Formula & Space group & Theory & Result \\
\hline
Pt$_{8}$VTa & #65 & PET-OMAD-S (machine-learned potential) & formation energy -0.35 eV/atom \\
Tl2HCl & P4/mmm & rVV10 & formation energy -0.27 eV/atom \\
TaPb$_{2}$ScO$_{6}$ & #123 & MACE-MPA-0 (machine-learned potential) & formation energy -2.48 eV/atom \\
Sc6SnGeS4 & C2/m & DFT (r2SCAN) & volume 19.5 Å³/atom \\